Calculated properties

compound & case & functional & remark & result \\
\hline
hydrogen-passivated Si(100)-2×1 surface with one H bonded to each dimer Si atom & reaction Si-H* + Ge2H6 → Si-GeH3* + GeH4 (ligand exchange on a hydrogen-ended surface; GeH3 = germyl), calculated in a cell of 1.18 square nanometers & HSE06-D3(BJ)//r²SCAN+rVV10 with a CCSD(T) cluster correction & not checked against measurements & energy barrier relative to the adsorbed reactants 2.78 eV; transition state energy E$_{TS}$ referenced to the non-interacting reactants 2.28 eV; E$_a$,rev (from adsorbed products) 1.29 eV; overall ΔE‡ including the desorption step (greatest rise from any state to any that follows it) 2.78 eV \\
interstitial H in non-crystalline SnO$_2$ & averaged over samples & HSE06 (relaxed in HSE06) & a learned potential made the glass; the activation energy is too high, to judge by measurements on In-Ga-Zn oxides & long-range diffusion barrier relative to the most stable site, q = +1 1.32 eV \\
a rearranged form of amorphous Ta2O5 with OH, after adsorbing 6.3 HCl per nm² & 1.27 nm² cell & r²SCAN+rVV10 & a rebuilt layer, which a real surface needn't reach; one patch of a glass that a learned potential made; the starting surface has a lower form & valence band edge of the top half of the slab, referenced to the vacuum level -7.50 eV; lowest unoccupied state in the upper half of the slab, referenced to the vacuum level -4.55 eV \\
a-In–Ga–Zn–O with cation ratio In:Ga:Zn = 2:3:1 & O atom (bonded to 2 In and 2 Ga; 3.45 Å from the defect) at interstitial H (charge +1; as a hydroxyl; nearest metals Ga at 2.5 Å, In at 2.6 Å, Ga at 2.7 Å, In at 2.9 Å and Ga at 2.9 Å) & DFT (r2SCAN) & not checked against measurements; a learned potential made the glass; without the cell's charged background, about 0.2 eV higher per unit of positive charge; with the core hole its sign may differ & initial-state O 1s binding energy relative to the average for oxygen in the defect-free film 0.64 eV; initial-state chemical shift of the O 1s XPS binding energy from the same atom's defect-free value -0.18 eV \\
hydroxylated hexagonal La$_2$O$_3$(0001) with 10.0 × 10¹⁴ OH per cm² & loss peak (mostly the O-H stretch of weakly hydrogen-bonded OH bonded to three La; the lower in wavenumber of 2 such) in the infrared difference spectrum (after less before, reacting groups only, field normal to the surface, 20 cm-1 line width) of the step O-HfCl3* + H2O → O-HfCl2(OH)* + HCl (earlier: HfCl4 binds at O-H and loses Cl as HCl), cell covering 1.2 square nanometres & r²SCAN+rVV10 & such values missed their lab check in r2SCAN+rVV10; one of several forms of this termination; the product may have lower forms & band position (harmonic approximation) 3679 1/cm \\
extra carbon atom in an interstitial position near the Al$_2$O$_3$/SiC(0001) boundary (4H polytype) & interface 2 between 4H-SiC (C face, (000$\bar{1}$)) and amorphous Al$_2$O$_3$, 4.4 Å into the Al$_2$O$_3$, bonded to 1 Al + 2 O at charge +2, to 3 Al + 1 O at charge -2 & hybrid DFT (HSE06) & one site in one model & total spin magnetisation in charge state 0 0.00 μB; shortest bond length of the C atom, to O, charge state 0 1.260 angstrom; intrinsic atomic orbital charge, C atom, q = 0 -0.17 e \\
a-In–Ga–Zn–O with cation ratio In:Ga:Zn = 5:1:3 & nearest metal to an H on metal at an O vacancy holding one H (charge +1) & LAK on r²SCAN geometries & such values missed their lab check; a learned potential made the glass & mean absolute ⁷¹Ga quadrupolar coupling constant C_Q over 5 sites where that atom is Ga 16.5 MHz; absolute ⁷¹Ga C_Q (lowest of 5 sites where that metal is Ga) 6.7 MHz; highest gallium-71 quadrupolar coupling magnitude C_Q across 5 sites where the atom is gallium 22.1 MHz; 1σ spread of the ⁷¹Ga NQCC (C_Q, absolute value) across 5 Ga-occupied sites 6.1 MHz \\
an Al vacancy near the interface of Si3N4 on the polar faces of Al0.25Ga0.75N & 3.9 Å into the Al0.25Ga0.75N from interface 2, the N face, (000-1), of Al0.25Ga0.75N against Si3N4, at a site bonded to 4 N & HISS & one site in one model; a metastable level in HSE06; the defect moves or rebonds away from this site; the same calculation in HSE06 missed its lab check & thermodynamic charge transition level ε(+3/+2) referenced to the Al$_{0.25}$Ga$_{0.75}$N valence band maximum 1.44 eV; thermodynamic charge transition level ε(+2/+1) referenced to the Al$_{0.25}$Ga$_{0.75}$N valence band maximum 0.88 eV \\